{"compound": "MgTiNi", "space_group": "P4/nmm", "system": "temperature: 300", "method": "r2SCAN meta-GGA", "remark": "without scattering by electrons; metallic, and in good metals electrons carry most of the heat; the lattice part leaves out scattering by electrons, so may be too high", "r2SCAN Boltzmann-transport lattice thermal conductivity κ_l along the best-conducting direction at 300 K [W/m·K]": 7.71, "isotope-pure κ_ph at T = 300 K, averaged over directions (BTE, r2SCAN) [W/m·K]": 6.41, "lattice thermal conductivity κ_a at 300 K from r2SCAN BTE calculations [W/m·K]": 7.71, "b-axis lattice thermal conductivity at 300 K from the Boltzmann transport equation with r2SCAN [W/m·K]": 7.71, "lattice thermal conductivity along the c axis at 300 K (BTE, r2SCAN) [W/m·K]": 2.84}
{"compound": "antiperovskite Ti3InC", "space_group": "Pm-3m", "system": "temperature: 300", "method": "r2SCAN meta-GGA", "remark": "without scattering by electrons; metallic, and in good metals electrons carry most of the heat; the lattice part leaves out scattering by electrons, so may be too high", "r2SCAN Boltzmann-transport lattice thermal conductivity κ_l along the best-conducting direction at 300 K [W/m·K]": 16.55, "isotope-pure κ_ph at T = 300 K, averaged over directions (BTE, r2SCAN) [W/m·K]": 17.83, "lattice thermal conductivity κ_a at 300 K from r2SCAN BTE calculations [W/m·K]": 16.55, "b-axis lattice thermal conductivity at 300 K from the Boltzmann transport equation with r2SCAN [W/m·K]": 16.55, "lattice thermal conductivity along the c axis at 300 K (BTE, r2SCAN) [W/m·K]": 16.55}